DFT results

Crystal & System & Method & Remark & Smallest-magnitude eigenvalue of the ¹⁰³Rh hyperfine tensor A [MHz] & Intermediate-magnitude principal value of the ¹⁰³Rh hyperfine tensor [MHz] & Largest-magnitude principal value of the ¹⁰³Rh hyperfine tensor [MHz] & Core-polarization contribution to the ¹⁰³Rh Fermi-contact hyperfine term [MHz] \\
\hline
monoclinic Ga$_{2}$O$_{3}$ & point defect $\mathrm{Rh_{Ga}}$, charge +2, spin 1, on the Ga site with 6 O at a mean 2.00 Å, about Cs symmetry, nucleus: Rh with 6 O at 1.91 to 2.01 Å, part of the defect and with the most spin & hybrid DFT (HSE06) & transition-metal guests' couplings missed their lab check; the orbital term is left out, and may be large & 15.6 & 45.2 & 46.7 & 11.8 \\